Simulation summary

formula & symmetry & theory & volumetric mass density [g/cm^3] & energy of cohesion [eV/atom] \\
\hline
InNaTe$_{2}$ & Ibam & r2SCAN+rVV10 & 5.27 & 2.93 \\